Calculated properties

r²SCAN run on Ta at the fcc Cu Σ13 (320)[001] symmetric tilt boundary, substituting for Cu 2.5 Å from the boundary plane, one solute atom per 0.69 nm² (remark: this method missed its lab check) finished: dopant or impurity segregation energy, bulk Cu substitutional site as zero (negative if trapped) = 0.02 eV
GGA-PBEsol run on α-cristobalite SiO2(101) with 4.9 single silanols per nm², band of the symmetric Si-C stretch of CH3 bonded to Si (mixed with the symmetric Si-O stretch of O bonded to two Si; one mode per cell) at the reacting site before the step O-SiMe3* + GaMe3 → O-GaMe2* + SiMe4 (earlier: SiMe3(NMe2) binds at O-H and loses NMe2 as HNMe2), 1.6 nm² cell (remark: such values missed their lab check in r2SCAN+rVV10; less sure, as it couples to atoms that were held) finished: harmonic vibrational wavenumber ν̃ = 586 1/cm
CCSD(T)//ωB97X-D3(BJ) run on the gas-phase insertion Nb(CH3)3Cl2 + SiCl2 → Nb(SiCl2CH3)(CH3)2Cl2 (remark: the same calculation in ωB97M-V missed its lab check on activation energies; a lower saddle may exist; its basis overbinds saddles with such heavy atoms, so the barrier is probably too low) finished: enthalpy of activation at 298 K (singlet pathway, from separated reactants) = 12.0 kJ mol⁻¹
harmonic transition-state theory on rev-vdW-DF2 run on the reaction Mo(NH)(PF3)4* → Mo(NH)(PF3)3* + PF3* on Mo/N-terminated β-Mo2N(001) (remark: this method missed its lab check on barriers; a bond is so stretched that an adsorbate may be little more than its pieces; further bonds break past the saddle) finished: log10 of the forward rate coefficient in s⁻¹ at 200 °C = 12.9, log10 of the forward rate coefficient in s⁻¹ at 300 °C = 12.8, log10 of the forward rate coefficient in s⁻¹ at 400 °C = 12.8
PBEsol ΔSCF on r2SCAN+rVV10 geometries run on AlN (0001) face with adsorbed fluorine (F/top-layer Al atomic ratio = 0.75), C atom (bonded to N and Al of the surface) of reacted CF2 (split into C (on Al and N) and 2 × F (on Al)), coverage 1.00 per nm² (remark: not checked against measurements; the slab has an unscreened polarization field; other products may be lower; less sure, as electrons probably drifted into a level that the hole pulls down) finished: C 1s chemical shift referenced to the carbon atom bonded to 2 F in the free CF2 molecule = -5.31 eV
r2SCAN+rVV10//rev-vdW-DF2 run on reaction Ir(EtCp)(cod)* → Ir(EtCp)* + cod* on Ir(211) precovered with 1.1 (EtCp) per nm², 1.82 nm² cell, cod: 1,5-cyclooctadiene (remark: the same calculation in rev-vdW-DF2 missed its lab check on clean surfaces' barriers; the layer rearranges into a higher form than its reference, and a lower one may exist; close to its periodic image, so may depend on the cell's size; the search may have missed a lower arrangement of the layer; the clean surface was searched harder than the layer; only an estimate, as no saddle converged) finished: transition-state energy relative to that on the clean surface, both referenced to the gas phase = 0.91 eV
r²SCAN run on B4 zinc oxide, defect pair of an Al atom occupying a Zn lattice site and a Sn atom occupying a Zn lattice site, charge +1, Cs symmetry, local vibrational mode: the 3rd highest of 7 (remark: the structure may be metastable in r2SCAN) finished: proportion of the vibrational mode's kinetic energy localised on the aluminum of the defect = 0.37, fraction of the mode's kinetic energy on one O atom 1.79 Å from the defect Al atom = 0.28, KE(O)/KE(mode) for O at 1.78 Å from defect Al (higher ratio of 2 such atoms) = 0.14, fractional contribution to the mode's kinetic energy from the smaller contributor of 2 oxygen atoms 1.78 Å from the defect's aluminum = 0.11, fraction of the mode's kinetic energy on one O atom 1.76 Å from the defect Al atom = 0.05, vibration angle of the defect's Al atom with respect to the c-axis = 68 °
rev-vdW-DF2 run on the reaction AlHF* → AlF* + H* on Al-terminated NiAl(100) (remark: this method puts whole depositions too far uphill) finished: ΔE_rxn (species adsorbed separately) = -0.28 eV